Calculated properties

With r2SCAN with HSE06 band edges, we obtain for Rh_Be in wurtzite beryllium monoxide [P63mc] (remark: less sure for a partly filled d or f shell; an unsure finite-size correction; the host's gap may be too narrow) a (2+/1+) double donor level above the valence band of 1.76 eV, a (2+/1+) double donor level below the conduction band of 7.80 eV, a (2-/3-) triple acceptor level above the valence band of 7.76 eV and a (2-/3-) triple acceptor level below the conduction band of 1.80 eV.
With r2SCAN, we obtain for an O atom (bonded to 3 In and 1 Zn; 3.04 Å from the defect) at an O vacancy holding one H (charge -1; as H on metal; the missing O was bonded to 2 In and 2 Zn; nearest metals Zn at 1.9 Å, In at 2.1 Å, Zn at 2.4 Å, In at 2.5 Å and Zn at 2.9 Å) in amorphous In-Zn oxide (In:Zn = 1:2) (remark: such values missed their lab check; a learned potential made the glass; it may ionize in a larger cell; metals trap two of the electrons, and in HSE06 such forms are almost never as stable as charge +1; includes a lasting rearrangement of the glass) a ¹⁷O quadrupole coupling C_Q (eQV_zz/h) of -3.45 MHz and a ηQ of 0.59.
Calculations on the bond scission CH3CH(CH3)OH(a) → CH3CH(CH3)O(a) + H(a) on Ru(0001) with an ethylbenzene adlayer of 1.3 molecules/nm² (1.59 nm² cell, PhEt: ethylbenzene) with rev-vdW-DF2 yield a transition-state O–H bond length for the bond being broken of 1.42 Å, a magnitude of the TS imaginary frequency with the slab atoms held fixed of 1165 1/cm, a total net Bader charge of the adsorbed species in the TS geometry of -0.40 e and a ZPE difference between transition state and initial state of -0.24 eV.
Calculations on the reaction O-Si(OMe)3* + H2O → O-Si(OH)(OMe)2* + MeOH (co-reactant's ligand exchange; following O-H* + Si(OMe)4 → O-Si(OMe)3* + MeOH; the grafted Si is bonded to one O of the surface) on (101) face of α-cristobalite (SiO2) bearing 4.9 single silanols (≡Si–OH) per square nanometre (1.63 nm² supercell) with transition-state theory on HSE06-D3(BJ)//r2SCAN+rVV10 (remark: r2SCAN+rVV10 missed its lab check on barriers; a higher saddle may lie on the way) yield a log10 k for the surface reaction of the adsorbed reactant (k in s⁻¹, 300 °C) of -0.2 and a log10 k for the surface reaction of the adsorbed reactant (k in s⁻¹, 400 °C) of 1.4.